Calculated properties

Crystal, Space group, Functional, ΔE_f [eV/atom]
AgLi3O3, "P42/mnm, #136", r2SCAN, -1.43
Tl3Y3HfS8, R-3m, r2SCAN+rVV10, -1.74